Simulation summary

tetragonal Er$_{2}$RuAu$_{3}$Sn$_{2}$ in P$\bar{4}$m2, No. 115 | hybrid DFT (HSE06) (remark: doubtful: the cell and its end members may not have kept one structure) | formation energy referenced to the Fm$\bar{3}$m phases of ErAu$_{2}$Sn and ErRu$_{2}$Sn: 84.45 meV/atom